Calculations on CH3CH* → CH2CH* + H* on Al/Rh-terminated RhAl(110) with RPBE//rev-vdW-DF2 yield an activation energy (Ea) relative to the adsorbed reactant state of 0.61 eV. Calculations on CH3CH(CH3)NH* → CH3CH(CH3)N* + H* on the Si-terminated CoSi2(111) surface with RPBE//rev-vdW-DF2 yield an activation energy (Ea) relative to the adsorbed reactant state of 1.53 eV. Calculations on the reaction Ru(chd)* → Ru* + chd* on Ru(0001) (chd: 1,3-cyclohexadiene) with r2SCAN+rVV10//rev-vdW-DF2 (remark: the same calculation in rev-vdW-DF2 missed its lab check) yield an activation energy (Ea) relative to the adsorbed reactant state of 0.47 eV. Calculations on SiCl3F* → SiCl3* + F* on C49 TiSi2(021) (Si-terminated, a < c < b setting) with rev-vdW-DF2 (remark: this method missed its lab check; DFT didn't follow the whole path) yield an activation energy (Ea) relative to the adsorbed reactant state of 0.52 eV and a transition-state energy relative to the gas-phase reactant of 0.18 eV. Calculations on the reaction Mo((CH3)3CN)2(N(CH3)2)2* → Mo((CH3)3CN)(N(CH3)2)2* + (CH3)3CN* on Si-terminated tetragonal MoSi2(112) with optB88-vdW//rev-vdW-DF2 (remark: the same calculation in rev-vdW-DF2 missed its lab check; only an estimate, as no saddle converged) yield an activation energy (Ea) relative to the adsorbed reactant state of 1.75 eV and a transition-state energy relative to the gas-phase reactant of -1.50 eV. With optB88-vdW//rev-vdW-DF2, we obtain for CH3C(CH2)NCHCNC* → CH3C(CH2)NCHC* + CN* on Ni-terminated δ-Ni2Si(100) (b < a < c) (remark: the same calculation in rev-vdW-DF2 missed its lab check) an activation energy (Ea) relative to the adsorbed reactant state of 0.81 eV. With r2SCAN+rVV10//rev-vdW-DF2, we obtain for the reaction Ni(CH2CHCH2)(Cp)* → Ni(Cp)* + CH2CHCH2* on Al/Ni-terminated NiAl(110) precovered with 12.8 Al per nm² (0.94 nm² cell) (remark: the same calculation in rev-vdW-DF2 missed its lab check on clean surfaces' barriers; DFT didn't follow the whole path) an activation energy (Ea) relative to the adsorbed reactant state of 0.52 eV and a transition-state energy relative to the gas-phase reactant of -0.26 eV. Calculations on CH2NH* dissociation into CH2* and NH* on W(110) with optB88-vdW//rev-vdW-DF2 (remark: the same calculation in rev-vdW-DF2 missed its lab check) yield an activation energy (Ea) relative to the adsorbed reactant state of 0.67 eV and a transition-state energy relative to the gas-phase reactant of -2.02 eV.